First-principles data

* La3LuO6 (Pm): r2SCAN meta-GGA (remark: doubtful: it includes the strain energy of another functional's geometry) formation energy -3.78 eV atom⁻¹
* Al3Cu2Ag2 (I4mm): SevenNet-l3i5 (machine-learned potential) (remark: doubtful: it relaxed to a cell whose proportions differ from the given one's by over 8%) formation energy -0.12 eV atom⁻¹
* Al2TaNbO8 (Pnc2): GGA-PBEsol formation energy -2.98 eV atom⁻¹
* NiAl3O6 (Pc): PBE+U formation energy -2.79 eV atom⁻¹
* GaInYAs3 (C2/m): GGA-PBEsol formation energy -0.40 eV atom⁻¹
* Rh2Mn3Ca8 (P4mm): GGA-PBE formation energy 0.26 eV atom⁻¹
* CuBa2O2Br (R-3m): revTPSS (remark: doubtful: it includes the strain energy of another functional's geometry) formation energy -2.00 eV atom⁻¹
* RbLiBi2O4 (C2): SevenNet-0+D3(BJ) (machine-learned potential) formation energy -1.43 eV atom⁻¹
* MoSnS4 (P-6m2): r2SCAN meta-GGA (remark: doubtful: it includes the strain energy of another functional's geometry) formation energy -0.48 eV atom⁻¹
* Mo7W (Im-3m): SevenNet-0 (machine-learned potential) formation energy -0.01 eV atom⁻¹
* Hf3Co3GeSi2 (P-62m): WC (remark: doubtful: it includes the strain energy of another functional's geometry) formation energy -0.77 eV atom⁻¹
* AuAsSn2O6 (Pmm2): GGA-PBE formation energy -0.94 eV atom⁻¹